DFT results

Al4CuNi2Pt (space group P4mm) by MACE-MPA-0 (machine-learned potential) => compression modulus 168 GPa
InRuZr6 (space group R-3) by MACE-MPA-0 (machine-learned potential) => compression modulus 97 GPa
NiRu2Sc3 (space group P4/mmm) by DFT-r2SCAN => compression modulus 138 GPa
Rb3TeF (space group Pm-3m) by DFT-r2SCAN => compression modulus 21 GPa
CuMgBa4Ge4O14 (space group P-4) by MACE-MPA-0 (machine-learned potential) => compression modulus 70 GPa
TiMn2Sb (space group Fm-3m) by PET-OMat-S (machine-learned potential) => compression modulus 178 GPa
Ti2Fe (space group I4/mmm) by MACE-MPA-0 (machine-learned potential) => compression modulus 147 GPa
RuSbAs (space group P21/c) by DFT-PBEsol => compression modulus 147 GPa